At the DFT (r2SCAN) level, Nb3Mo13 (Pm-3m) shows a shear modulus (Hill average) of 119.2 GPa, a Young's modulus (Hill average) of 309.4 GPa, an elastic constant C11 of 478.1 GPa, an elastic constant C12 of 143.3 GPa, an elastic constant C44 of 94.72 GPa and a Poisson's ratio (Hill average) of 0.298.
At the PET-OMat-S+D3(BJ) (machine-learned potential) level, BaBrI (#189) shows a shear modulus (Hill average) of 13.56 GPa, a Young's modulus (Hill average) of 34.99 GPa, an elastic constant C11 of 44.43 GPa, an elastic constant C12 of 18.26 GPa, an elastic constant C13 of 21.16 GPa and an elastic constant C33 of 39.40 GPa.
According to r²SCAN+D3(BJ), Li2IrI3Br3 (P1) has a shear modulus (Hill average) of 6.76 GPa, a Young's modulus (Hill average) of 17.98 GPa and a Poisson's ratio (Hill average) of 0.330.
At the PET-OMAD-S (machine-learned potential) level, the rubidium palladium hydride Rb2PdH4 (#139) shows a shear modulus (Hill average) of 7.77 GPa, a Young's modulus (Hill average) of 19.59 GPa, an elastic constant C11 of 21.96 GPa, an elastic constant C12 of 10.17 GPa, an elastic constant C13 of 6.93 GPa and an elastic constant C33 of 31.84 GPa.